LAK on r²SCAN geometries predicts that an O atom (bonded to 2 In and 2 Zn; 3.14 Å from the defect) at an O vacancy holding one H (charge +1; as H on metal; the missing O was bonded to 3 In and 1 Zn; nearest metals In at 2.0 Å, In at 2.3 Å, Zn at 2.6 Å, In at 2.7 Å and In at 3.6 Å) in amorphous In-Zn-O with In:Zn = 1:3 (remark: such values missed their lab check; a learned potential made the glass) has a quadrupole coupling C_Q of ¹⁷O of 2.55 MHz.

ωB97X-D3(BJ) predicts that the gas-phase protolysis GeH3OCH3 + CH3OH → GeH2(OCH3)2 + H2 has an activation entropy at 298 K and 1 bar (from separated reactants, singlet path) of -166.9 J/(mol K) and a zero-point contribution to the activation enthalpy (from separated reactants, singlet path) of -5.7 kJ/mol.